Calculated properties

amorphous InGaZnO4, O atom (bonded to 2 In and 1 Ga; 3.18 Å from the defect) at an O vacancy (charge +2; the missing O was bonded to 3 In and 1 Ga; nearest metals In at 2.1 Å, Ga at 2.3 Å, In at 2.5 Å, In at 3.0 Å and Ga at 3.3 Å) | r2SCAN (remark: such values missed their lab check; a learned potential made the glass; includes a lasting rearrangement of the glass) | C_Q (e²qQ/h) of ¹⁷O 4.73 MHz | η (EFG) 0.69